Relaxed structures from a DFT study of the In vacancy at the In core of the Lomer edge dislocation in InP (F-43m)

They can include metastable forms and reference structures, such as a clean host or a free molecule. Learned potentials proposed many of the starting structures, and made any amorphous part.

The defect in the dipole's cell (In279P280, charge +1), relaxed in r2SCAN:
559
Lattice="20.6708 -20.9767 -2.0937 20.6722 20.9767 2.0832 0 0 16.707" pbc="T T T"
In 20.704 -18.761 -0.006
P 22.862 -17.26 -0.01
P 18.73 -17.21 -0.006
In 21.267 -12.777 -0.005
In 25.409 -12.829 -0.011
In 17.21 -12.647 0.002
In 13.135 -12.451 0.002
P 27.556 -11.356 -0.007
P 23.359 -11.278 -0.007
P 19.285 -11.203 -0.002
P 11.023 -11.1 0.008
P 15.233 -11.098 0.009
In 8.942 -6.935 0.005
In 13.09 -6.908 0
In 17.176 -6.82 -0.006
In 21.193 -6.738 -0.004
In 25.351 -6.737 -0.006
In 29.577 -6.652 -0.006
In 33.799 -6.652 -0.006
P 11.001 -5.537 0.016
P 6.974 -5.384 -0.027
P 15.095 -5.413 -0.012
P 19.115 -5.221 -0.007
P 23.23 -5.224 -0.006
P 27.409 -5.175 -0.007
P 35.969 -5.176 -0.007
P 31.689 -5.061 -0.007
In 12.396 -1.204 -0.009
In 1.572 -0.767 0
In 5.787 -0.767 -0.009
In 16.316 -0.834 -0.006
In 20.474 -0.764 -0.005
In 24.684 -0.735 -0.006
In 38.701 -0.734 -0.009
In 28.967 -0.648 -0.007
In 34.417 -0.648 -0.008
P 9.072 -2.491 1.995
In 8.511 1.978 1.973
P 20.232 -20.207 2.083
In 23.129 -15.789 2.083
In 19.007 -15.745 2.085
P 21.116 -14.253 2.085
P 25.301 -14.341 2.082
P 17.12 -14.083 2.088
In 23.366 -9.771 2.082
In 27.546 -9.804 2.081
In 11.024 -9.687 2.089
In 15.211 -9.68 2.09
In 19.291 -9.749 2.083
P 8.921 -8.32 2.1
P 13.113 -8.302 2.095
P 25.449 -8.26 2.081
P 17.264 -8.242 2.083
P 21.315 -8.224 2.082
P 29.618 -8.209 2.081
In 10.999 -4.078 2.073
In 7.09 -3.971 2.077
In 14.976 -3.996 2.08
In 18.894 -3.759 2.083
In 23.013 -3.739 2.082
In 27.259 -3.663 2.081
In 36.125 -3.662 2.08
In 31.69 -3.51 2.081
P 12.964 -2.554 2.077
P 16.787 -2.267 2.082
P 5.277 -2.24 2.064
P 20.879 -2.219 2.083
P 25.044 -2.207 2.082
P 38.344 -2.206 2.078
P 29.363 -2.117 2.081
P 34.023 -2.116 2.079
In 13.54 2.013 2.076
In 4.212 2.183 2.087
In 17.835 2.185 2.082
In 22.013 2.212 2.083
In 26.105 2.248 2.082
In 37.284 2.251 2.079
In 29.919 2.757 2.081
In 33.471 2.758 2.081
P 11.028 3.202 2.067
P 6.471 3.585 2.064
P 15.587 3.611 2.081
P 19.859 3.72 2.084
P 23.989 3.764 2.083
P 27.812 4.07 2.081
P 35.578 4.072 2.08
P 31.695 4.472 2.081
In 8.946 8.001 2.083
In 13.107 8.015 2.093
In 17.318 8.168 2.085
In 21.457 8.202 2.087
In 25.509 8.323 2.085
In 29.586 8.523 2.086
P 11.022 9.603 2.087
P 15.166 9.633 2.089
P 19.369 9.709 2.088
P 23.439 9.776 2.091
P 27.485 9.873 2.091
In 17.356 14.241 2.088
In 21.495 14.208 2.1
In 25.565 14.169 2.072
P 19.48 15.748 2.089
P 23.578 15.709 2.132
In 20.705 -18.763 4.172
P 22.862 -17.261 4.176
P 18.731 -17.212 4.173
In 21.263 -12.774 4.173
In 25.408 -12.828 4.174
In 17.207 -12.641 4.173
In 13.133 -12.448 4.174
P 27.556 -11.356 4.17
P 23.357 -11.277 4.171
P 19.282 -11.198 4.173
P 11.024 -11.094 4.174
P 15.229 -11.091 4.173
In 8.953 -6.893 4.175
In 13.072 -6.876 4.173
In 17.178 -6.819 4.172
In 21.197 -6.74 4.168
In 25.355 -6.738 4.168
In 29.58 -6.652 4.168
In 33.804 -6.65 4.167
P 11.001 -5.477 4.174
P 6.953 -5.383 4.175
P 15.101 -5.41 4.173
P 19.121 -5.223 4.17
P 23.234 -5.226 4.17
P 27.413 -5.176 4.169
P 35.975 -5.175 4.167
P 31.693 -5.06 4.168
In 9.648 -1.2 4.174
In 12.39 -1.209 4.174
In 1.573 -0.757 4.176
In 5.749 -0.828 4.175
In 16.318 -0.835 4.172
In 20.476 -0.765 4.171
In 24.685 -0.737 4.17
In 38.702 -0.735 4.167
In 28.968 -0.649 4.169
In 34.419 -0.649 4.168
P 14.106 0.628 4.173
P 3.761 0.737 4.176
P 7.946 0.652 4.175
P 18.292 0.742 4.172
P 22.485 0.767 4.171
P 26.701 0.825 4.17
P 36.688 0.827 4.167
P 30.578 1.374 4.168
P 32.811 1.375 4.168
In 11.018 4.783 4.174
In 6.677 5.065 4.175
In 15.387 5.101 4.173
In 19.595 5.193 4.174
In 23.714 5.228 4.172
In 27.699 5.501 4.171
In 35.694 5.505 4.17
In 31.697 5.823 4.17
P 8.925 6.43 4.175
P 13.12 6.436 4.174
P 17.434 6.66 4.173
P 21.61 6.727 4.175
P 25.6 6.89 4.172
P 29.591 7.131 4.172
P 33.801 7.133 4.171
In 11.02 11.167 4.174
In 15.171 11.184 4.174
In 19.351 11.208 4.179
In 23.442 11.237 4.17
In 27.5 11.279 4.177
P 17.271 12.723 4.175
P 21.404 12.747 4.189
P 13.094 12.77 4.174
P 25.469 12.751 4.168
In 19.704 17.241 4.172
In 23.838 17.24 4.173
P 21.841 18.762 4.172
P 8.921 -8.319 6.25
P 20.236 -20.211 6.263
In 23.134 -15.786 6.266
In 19.006 -15.742 6.259
P 21.118 -14.254 6.261
P 25.305 -14.337 6.271
P 17.12 -14.081 6.258
In 23.36 -9.759 6.253
In 27.548 -9.799 6.256
In 11.024 -9.686 6.259
In 15.209 -9.679 6.256
In 19.288 -9.746 6.26
P 13.112 -8.301 6.252
P 25.449 -8.257 6.257
P 17.262 -8.24 6.262
P 21.308 -8.216 6.258
P 29.62 -8.205 6.256
In 10.999 -4.078 6.275
In 7.09 -3.971 6.273
In 14.976 -3.997 6.266
In 18.895 -3.76 6.259
In 23.013 -3.74 6.258
In 27.259 -3.664 6.257
In 36.125 -3.662 6.255
In 31.69 -3.511 6.256
P 12.964 -2.554 6.271
P 16.787 -2.268 6.262
P 5.277 -2.24 6.286
P 20.879 -2.219 6.26
P 25.044 -2.208 6.259
P 38.344 -2.207 6.255
P 29.363 -2.117 6.258
P 34.023 -2.117 6.256
In 13.54 2.013 6.27
In 4.212 2.183 6.265
In 17.834 2.184 6.262
In 22.013 2.211 6.26
In 26.105 2.245 6.259
In 37.285 2.249 6.255
In 29.919 2.755 6.257
In 33.471 2.756 6.257
P 11.028 3.202 6.281
P 6.471 3.585 6.286
P 15.586 3.611 6.265
P 19.858 3.717 6.261
P 23.989 3.762 6.26
P 27.811 4.066 6.258
P 35.578 4.068 6.257
P 31.695 4.469 6.257
In 8.945 8.001 6.266
In 13.107 8.015 6.255
In 17.317 8.165 6.262
In 21.466 8.21 6.261
In 25.51 8.323 6.259
In 29.59 8.525 6.258
P 11.022 9.603 6.261
P 15.167 9.633 6.259
P 19.369 9.703 6.261
P 23.449 9.788 6.259
P 27.486 9.871 6.259
In 17.365 14.245 6.26
In 25.552 14.175 6.258
In 21.529 14.251 6.259
P 19.488 15.757 6.26
P 23.61 15.772 6.259
P 9.072 -2.491 6.354
In 8.511 1.978 6.375
In 20.709 -18.756 8.343
P 18.731 -17.209 8.348
In 21.261 -12.77 8.346
In 25.396 -12.792 8.336
In 17.207 -12.646 8.344
In 13.134 -12.451 8.345
P 23.343 -11.257 8.342
P 27.558 -11.346 8.345
P 19.28 -11.199 8.346
P 11.023 -11.099 8.34
P 15.231 -11.096 8.337
In 8.942 -6.935 8.345
In 13.089 -6.908 8.347
In 21.193 -6.738 8.348
In 25.351 -6.736 8.346
In 29.577 -6.652 8.345
In 33.8 -6.651 8.343
P 11.001 -5.536 8.333
P 23.229 -5.224 8.349
P 27.41 -5.175 8.346
P 35.969 -5.176 8.343
P 31.69 -5.06 8.345
In 20.473 -0.766 8.348
In 24.683 -0.737 8.347
In 28.966 -0.65 8.346
In 38.701 -0.735 8.343
In 34.417 -0.65 8.345
P 22.484 0.766 8.348
P 26.7 0.824 8.348
P 36.688 0.827 8.344
P 30.578 1.373 8.346
P 32.811 1.375 8.346
In 11.049 4.825 8.35
In 19.596 5.192 8.349
In 23.715 5.227 8.348
In 27.699 5.501 8.345
In 35.694 5.505 8.344
In 31.697 5.823 8.345
P 13.143 6.464 8.348
P 21.611 6.727 8.346
P 25.6 6.889 8.346
P 29.591 7.131 8.344
P 33.801 7.133 8.342
In 11.021 11.171 8.347
In 15.173 11.188 8.343
In 19.353 11.212 8.341
In 23.443 11.239 8.347
In 27.501 11.28 8.34
P 17.272 12.725 8.345
P 21.406 12.749 8.33
P 13.095 12.773 8.348
P 25.47 12.752 8.349
In 19.704 17.24 8.349
In 23.837 17.24 8.346
P 21.84 18.762 8.347
P 22.875 -17.267 8.357
In 17.175 -6.819 8.353
P 6.975 -5.383 8.377
P 15.094 -5.412 8.359
P 19.115 -5.22 8.351
In 12.397 -1.205 8.358
In 1.572 -0.768 8.353
In 5.787 -0.768 8.36
In 16.317 -0.836 8.351
P 14.11 0.632 8.368
P 3.761 0.736 8.361
P 18.291 0.74 8.351
In 6.684 5.066 8.386
In 15.392 5.099 8.356
P 8.931 6.438 8.359
P 17.437 6.659 8.353
In 9.661 -1.137 8.492
P 7.966 0.709 8.641
P 5.201 -2.395 10.321
P 20.206 -20.195 10.437
In 23.124 -15.773 10.436
In 19 -15.739 10.436
P 25.259 -14.277 10.435
P 21.107 -14.247 10.436
P 17.115 -14.077 10.436
In 19.295 -9.753 10.436
In 23.362 -9.759 10.436
In 27.546 -9.797 10.435
In 11.027 -9.708 10.432
In 15.225 -9.703 10.43
P 8.921 -8.345 10.427
P 13.124 -8.337 10.42
P 17.268 -8.251 10.435
P 25.449 -8.255 10.435
P 21.311 -8.217 10.437
P 29.619 -8.205 10.434
In 18.877 -3.757 10.44
In 23.002 -3.737 10.437
In 27.253 -3.663 10.435
In 36.114 -3.667 10.432
In 31.685 -3.512 10.434
P 12.926 -2.587 10.441
P 16.759 -2.264 10.449
P 20.862 -2.217 10.44
P 25.035 -2.208 10.437
P 38.332 -2.209 10.43
P 29.358 -2.117 10.435
P 34.017 -2.117 10.433
In 4.249 2.201 10.421
In 17.835 2.185 10.439
In 22.012 2.211 10.437
In 26.105 2.247 10.436
In 37.284 2.251 10.431
In 29.919 2.757 10.434
In 33.47 2.757 10.434
P 19.859 3.717 10.439
P 23.988 3.762 10.437
P 27.811 4.068 10.435
P 35.578 4.071 10.433
P 31.695 4.471 10.434
In 8.95 8.01 10.446
In 13.117 8.04 10.428
In 17.325 8.176 10.434
In 21.46 8.204 10.432
In 25.511 8.324 10.431
In 29.586 8.523 10.43
P 11.024 9.614 10.437
P 15.178 9.647 10.433
P 19.375 9.715 10.432
P 23.442 9.778 10.426
P 27.486 9.874 10.426
In 17.355 14.24 10.435
In 21.495 14.208 10.42
In 25.565 14.17 10.445
P 19.479 15.748 10.433
P 23.578 15.709 10.387
In 11.042 -4.203 10.45
In 7.104 -4.017 10.508
In 14.97 -4.012 10.461
In 13.529 2.037 10.455
P 11.116 3.282 10.455
P 6.499 3.578 10.495
P 15.593 3.606 10.452
P 9.151 -2.556 10.683
In 8.649 2.073 10.955
In 20.709 -18.755 12.53
P 22.875 -17.267 12.515
P 18.731 -17.207 12.525
In 21.261 -12.771 12.526
In 25.395 -12.792 12.534
In 17.207 -12.646 12.526
In 13.135 -12.451 12.527
P 23.343 -11.257 12.529
P 27.558 -11.347 12.524
P 19.28 -11.199 12.526
P 11.023 -11.098 12.528
P 15.231 -11.095 12.527
In 8.956 -6.972 12.529
In 13.117 -6.973 12.527
In 17.195 -6.837 12.527
In 21.197 -6.74 12.526
In 25.351 -6.737 12.525
In 29.576 -6.652 12.524
In 33.797 -6.652 12.524
P 11.036 -5.606 12.528
P 6.929 -5.492 12.529
P 15.103 -5.449 12.528
P 19.119 -5.223 12.526
P 23.23 -5.224 12.525
P 27.409 -5.175 12.524
P 35.965 -5.177 12.522
P 31.688 -5.061 12.523
In 12.183 -1.361 12.529
In 5.112 -1.284 12.529
P 9.466 -1.342 12.53
In 1.496 -0.784 12.53
In 16.204 -0.829 12.526
In 20.432 -0.763 12.526
In 24.668 -0.736 12.525
In 38.68 -0.741 12.521
In 28.961 -0.648 12.523
In 34.411 -0.65 12.522
P 13.893 0.549 12.527
P 18.217 0.722 12.525
P 3.733 0.763 12.53
P 22.455 0.761 12.525
P 26.689 0.823 12.525
P 36.679 0.832 12.521
P 30.574 1.376 12.523
P 32.807 1.377 12.523
In 11.108 4.877 12.527
In 6.615 5.143 12.529
In 15.41 5.118 12.526
In 19.602 5.196 12.525
In 23.718 5.23 12.524
In 27.7 5.504 12.522
In 35.69 5.507 12.521
In 31.695 5.826 12.521
P 8.928 6.44 12.528
P 13.175 6.504 12.527
P 17.451 6.674 12.525
P 21.615 6.732 12.523
P 25.601 6.894 12.522
P 29.59 7.136 12.521
P 33.799 7.138 12.52
In 11.022 11.173 12.527
In 15.169 11.188 12.526
In 19.347 11.208 12.524
In 23.42 11.216 12.516
In 27.495 11.264 12.519
P 17.268 12.724 12.525
P 21.398 12.746 12.518
P 25.449 12.718 12.511
P 13.093 12.774 12.527
In 23.739 17.113 12.484
In 19.68 17.227 12.524
P 21.826 18.741 12.519
In 8.649 2.073 14.099
P 9.152 -2.558 14.375
In 7.103 -4.018 14.55
P 20.236 -20.209 14.611
In 23.134 -15.786 14.606
In 19.005 -15.74 14.614
P 21.118 -14.254 14.611
P 25.305 -14.337 14.599
P 17.119 -14.078 14.617
In 19.296 -9.755 14.617
In 23.362 -9.76 14.619
In 27.548 -9.8 14.614
In 11.027 -9.708 14.623
In 15.225 -9.704 14.624
P 8.921 -8.345 14.629
P 13.124 -8.338 14.634
P 17.269 -8.252 14.619
P 25.449 -8.257 14.614
P 21.311 -8.218 14.617
P 29.619 -8.206 14.613
In 11.043 -4.204 14.607
In 14.971 -4.011 14.594
In 18.877 -3.756 14.612
In 23.002 -3.737 14.613
In 27.253 -3.662 14.612
In 36.114 -3.666 14.611
In 31.685 -3.511 14.612
P 12.927 -2.587 14.615
P 16.759 -2.264 14.604
P 20.862 -2.217 14.611
P 25.035 -2.207 14.612
P 38.332 -2.209 14.612
P 29.357 -2.117 14.612
P 34.017 -2.117 14.611
In 13.53 2.038 14.598
In 4.249 2.201 14.638
In 17.835 2.186 14.611
In 22.013 2.213 14.613
In 26.105 2.249 14.613
In 37.284 2.252 14.61
In 29.919 2.759 14.612
In 33.47 2.759 14.611
P 11.116 3.283 14.6
P 6.499 3.577 14.562
P 15.593 3.607 14.602
P 19.859 3.717 14.611
P 23.988 3.765 14.612
P 27.811 4.071 14.611
P 35.577 4.073 14.61
P 31.695 4.474 14.611
In 8.95 8.01 14.61
In 13.117 8.04 14.626
In 17.324 8.175 14.617
In 21.46 8.204 14.614
In 25.507 8.323 14.612
In 29.587 8.523 14.611
P 11.024 9.614 14.618
P 15.176 9.647 14.619
P 19.374 9.713 14.615
P 23.44 9.78 14.613
P 27.484 9.871 14.612
In 25.504 14.107 14.612
In 17.348 14.236 14.616
In 21.487 14.207 14.614
P 19.471 15.745 14.615
P 23.57 15.712 14.613
P 5.201 -2.395 14.738
P 7.966 0.71 16.415
In 9.66 -1.137 16.564
P 14.11 0.633 16.685
P 3.761 0.737 16.699
P 18.291 0.741 16.7
P 22.484 0.768 16.701
P 26.7 0.826 16.701
P 36.688 0.829 16.697
P 30.578 1.376 16.699
P 32.811 1.377 16.699
In 11.05 4.825 16.706
In 6.684 5.065 16.671
In 15.392 5.1 16.697
In 19.596 5.193 16.701
In 23.715 5.23 16.702
In 27.699 5.504 16.7
In 35.693 5.507 16.699
In 31.696 5.826 16.7
P 8.931 6.438 16.697
P 13.143 6.464 16.707
P 17.437 6.662 16.701
P 21.61 6.729 16.702
P 25.6 6.894 16.702
P 29.59 7.136 16.702
P 33.801 7.137 16.701
In 11.019 11.17 16.708
In 15.168 11.186 16.71
In 19.346 11.208 16.707
In 23.419 11.216 16.709
In 27.495 11.264 16.705
P 17.267 12.723 16.707
P 21.398 12.745 16.71
P 25.449 12.717 16.713
P 13.092 12.772 16.707
In 23.739 17.113 16.743
In 19.68 17.227 16.704
P 21.827 18.741 16.709
